First-principles data

formula & symmetry & method & D_calc [g/cc] & energy above the convex hull of competing phases [meV/atom] & atomisation energy per atom [eV/atom] & DOS at the Fermi level [per eV per atom] \\
\hline
LuMgCo2B8 & Amm2 & r2SCAN & 6.37 & 18 & 5.84 & 0.24 \\